formula; space group; theory; remark; magnetic moment [μB per atom]; expt.
CoNi; Pnma; HSE03; -; 1.34; Co0.5Ni0.5 (alloy, fcc, Fm-3m): saturation moment per atom 1.173 μB (298 K)
Cu2PdCo4Ni; P4/mmm, #123; r²SCAN; -; 1.07; -
AgCrSnSe4; Imma, #74; r²SCAN; -; 0.43; -
CrCoNi2; P4/mmm, #123; GGA-PBEsol; doubtful; 0.28; -